r²SCAN0 run on Ba₂₃Sr₈PdO₃₂ (Pmmm), non-spin-polarized finished: mean atomic volume = 19.8 Å³/atom
HSE06 run on Ca2Ge2As3P (C2) finished: mean atomic volume = 25.1 Å³/atom
r2SCAN run on IrZn (P-6m2) finished: mean atomic volume = 13.8 Å³/atom
r2SCAN run on Sr₃Pd₄P₄ (Immm) finished: mean atomic volume = 19.9 Å³/atom